First-principles data

At the DFT-PBEsol level, Fe16InGa (C2/m) shows a density of electronic states g(E) within roughly 0.4 eV on either side of the Fermi level of 1.003 states/eV per atom, a spin polarization P close to the Fermi level of 8.87 %, a max. atomic spin moment m<sub>s</sub> of 2.287 Bohr magnetons and a Fe<sub>8</sub>Ga–Fe<sub>8</sub>In mixing energy (I4/mmm endmembers as reference) of 8.096 meV/atom. According to SevenNet-0 (machine-learned potential), neutral hafnium on the aluminum site (Hf<sub>Al</sub>) in Hf<sub>3</sub>PdNiAuAl<sub>3</sub> (P3) (27-atom simulation cell, with respect to the elemental phases) has an energy of formation of 1.21 eV.